Ce2N2Te (P-3m1) was studied in r2SCAN, where its me* equals 2.31 m_e. Within LDA, Ca2MgSTe2 (Immm, no. 71) (remark: doubtful) is found to have a me* of 0.44 m_e. Within r2SCAN, Hf2N2S (P63/mmc, no. 194) is found to have a me* of 0.44 m_e. Within revTPSS, InPS3Se (P1, no. 1) (remark: doubtful) is found to have a me* of 0.35 m_e. Br2Cd2Cl4KRb (I4/mmm, no. 139) was studied in LDA, where its me* equals 0.20 m_e. Cu2Se3Zr (C2/m, no. 12) was studied in PBEsol (remark: doubtful: the gap is so narrow that the bands may be inverted), where its me* equals 0.89 m_e. Within rVV10, BrClPb2Te (C2/m, no. 12) is found to have a me* of 0.23 m_e. Within HSEsol, BeMg4S4Te (R3m, no. 160) is found to have a me* of 0.26 m_e. Within r2SCAN, GeO3Sn (R3, no. 146) is found to have a me* of 1.05 m_e. RbCdAsBr3Cl3 (P1) was studied in PBEsol, where its me* equals 1.25 m_e. Within LDA, In2S3Se3Y2 (Cm, no. 8) is found to have a me* of 0.18 m_e. Within TM, BiBrO2Sn (I4mm, no. 107) is found to have a me* of 0.28 m_e.